Calculated properties

Compound & System & Method & Binding energy of the occupied level numbered 1 from the HOMO, degenerate sets counted once [eV] & Binding energy of the occupied level numbered 2 from the HOMO, degenerate sets counted once [eV] & Binding energy of the occupied level numbered 3 from the HOMO, degenerate sets counted once [eV] & Binding energy of the occupied level numbered 4 from the HOMO, degenerate sets counted once [eV] & Binding energy of the occupied level numbered 5 from the HOMO, degenerate sets counted once [eV] & Binding energy of the occupied level numbered 6 from the HOMO, degenerate sets counted once [eV] \\
\hline
gaseous Ge(dmamp)2 & name: bis(1-dimethylamino-2-methyl-2-propoxo)germanium & G0W0@ωB97X-D3(BJ)//ωB97X-D3(BJ) & 7.3 & 8.7 & 9.1 & 9.4 & 9.8 & 9.9 \\